When hexagonal AlN(10-10) on top of monoclinic As2Te3(100) is calculated with r2SCAN+rVV10, the work of separation per unit area is 0.373 J m⁻², the minimum atom–atom distance between film and substrate is 2.68 angstrom and the dipole potential step across the interface is 0.372 eV.

We ran r2SCAN+rVV10 on tetragonal Cr5B3(001) on top of B2 TbMg(100) and found that its work of separation per unit area is 4.18 J m⁻², its minimum atom–atom distance between film and substrate is 2.74 angstrom and its contact potential is 2.54 eV.

When AlOCl on HfS3 is calculated with r2SCAN+rVV10, the Eb is 12.9 meV Å⁻², the interlayer separation is 3.37 angstrom and the interlayer dipole step is -0.0470 eV.

We ran r2SCAN+rVV10 with HSE06 band edges on an orthorhombic InGaN2(010) [wurtzite (10-10)]/rhombohedral NaTmS2(10-14) stack, lattice match 2 (remark: 4f levels left out) and found that its barrier height for holes going from InGaN2 to NaTmS2 is 0.387 eV and its barrier height for electrons going from NaTmS2 to InGaN2 is -1.19 eV.